First-principles data

monoclinic AgAl$_5$ (C2/m, #12)
functional: r²SCAN
λ$_e$-ph: 0.477
electronic mean free path at T = 300 K: 12.84 nm

cubic ZnTiF$_6$ (Fm$\bar{3}$m, #225), -3% equibiaxial strain in (001)
functional: HSE
calculated min. direct gap: 6.466 eV

tetragonal FrTl$_2$NbSe$_4$ (I$\bar{4}$2m, #121)
functional: r²SCAN
orientationally averaged effective hole mass (harmonic average): 0.638 m_e
highest Gamma-point phonon wavenumber of the calculated cell: 313.8 cm-1

tetragonal LaTi$_2$InC (P4/mmm, #123), cell parameters taken from LaTi$_2$AlC
functional: r2SCAN+SOC
net magnetization: 0.29 μB/atom

orthorhombic CdSe (Pmmn, #59)
functional: M06-SX
calculated min. direct gap: 1.680 eV
expt.: CdSe (P63mc): band gap = 1.74 eV (300 K)

hexagonal NaBrCl$_2$ (P6$_3$/mmc, #194)
functional: PET-MAD-S 1.6 (machine-learned potential)
remark: without LO-TO splitting
highest optical phonon frequency at Γ: 279 cm-1

orthorhombic Pt$_3$Au$_6$ZnHg$_2$ (Cmm2, #35), -2% equibiaxial strain in (100)
functional: GAM
cell volume per atom: 18.1 Å³/atom

rhombohedral Si$_3$H$_{12}$GaN (R3m, #160)
functional: r2SCAN+D3(BJ)
remark: doubtful: two programs disagree under rVV10
lowest optical-branch frequency at the BZ center (negative for an imaginary mode): -124.1 cm-1

trigonal LaAuMgSb$_2$ (P3m1, #156)
functional: HSE
lowest optical-branch frequency at the BZ center (negative for an imaginary mode): 50.35 cm-1

trigonal Zr$_2$TiTe$_6$ (P$\bar{3}$m1, #164)
functional: HSE06+D3(BJ)
remark: without LO-TO splitting
highest optical phonon frequency at Γ: 292 cm-1

monoclinic InGaB$_2$P$_3$Sb (Cm, #8)
functional: MACE-MPA-0 (machine-learned potential)
remark: doubtful: it relaxed to a cell whose proportions differ from the given one's by over 8%
cell volume per atom: 18.4 Å³/atom

tetragonal K$_2$TlTaSe$_4$ (I$\bar{4}$2m, #121), -3.6% equibiaxial strain in (001), other strain components zero
functional: r²SCAN
static ε$_r$: 12.4

orthorhombic MgCdZnTe$_3$ (Imm2, #44)
functional: r²SCAN
average high-frequency dielectric constant: 6.630
zero-frequency electronic refractive index (directional average): 2.575

Heusler MnCo$_2$Sn, sheared by +1.12% between the [110] and [001] axes
functional: HSE
net magnetization: 1.86 μB/atom
expt.: unstrained MnCo2Sn (Fm-3m): saturation moment per atom = 1.27 μB

rhombohedral GeSb$_3$ (R$\bar{3}$m, #166)
functional: r2SCAN+rVV10
near-Fermi-level density of states (DOS, window half-width ≈ 0.2 eV): 0.338 states/eV per atom

tetragonal Nb$_2$Hf$_2$GeSi (P4mm, #99), cell parameters taken from Nb$_2$Ti$_2$GeSi
functional: r²SCAN
lowest optical-branch frequency at the BZ center (negative for an imaginary mode): 112.6 cm-1

ScAgPtZn (F-43m)
functional: PET-OMat-S (machine-learned potential)
lowest optical-branch frequency at the BZ center (negative for an imaginary mode): 77.70 cm-1

rhombohedral ZnHfO$_3$ (R3c, #161)
functional: r²SCAN
ρ: 8.399 g/cm3
average nearest-neighbour interatomic distance: 2.002 angstrom
lattice parameter along the a axis: 5.283 angstrom
lattice parameter c: 14.33 angstrom
mean Hf-site bond distance (CN = 6): 2.091 angstrom

tetragonal YCo$_2$P$_2$ (I4/mmm, #139)
functional: PET-OMat-S (machine-learned potential)
ΔE$_f$: -1.04 eV atom⁻¹

tetragonal Si$_5$C (I$\bar{4}$m2, #119), +1.5% equibiaxial strain in (001)
functional: r²SCAN
out-of-plane strain normal to (001): -1.032 %

orthorhombic MnAlF$_5$ (Immm, #71), +1.6% equibiaxial strain in (100)
functional: DFT-LDA
net magnetization: 0.71 μB/atom

rock-salt SrO (Fm-3m), +1.6% biaxial strain in the (001) plane
functional: DFT-LDA
strain energy: 5.378 meV/atom
average in-plane stress (tensile positive): 3.394 GPa

tetragonal KSe$_8$ (I4/mmm, #139)
functional: HSE
calculated VBM–CBM gap: 0.00 eV

Li2YAlSe2S2 (C2)
functional: r²SCAN
conduction-band effective mass: 0.84 m_e